Computed values

Formula	Case	Functional	Remark	Quadrupole coupling C_Q of ¹⁷O [MHz]	Field-gradient asymmetry η
reduced-density amorphous InGaZnO4 (ρ = 5.53 g cm⁻³)	O atom (bonded to 2 In and 1 Ga; 3.45 Å from the defect) at an O vacancy holding one H (charge +1; as H on metal; the missing O was bonded to 2 In and 1 Ga; nearest metals Ga at 2.0 Å, In at 2.1 Å, In at 2.7 Å, Ga at 3.0 Å and Zn at 3.3 Å)	DFT-r2SCAN	such values missed their lab check; a learned potential made the glass	5.16	0.57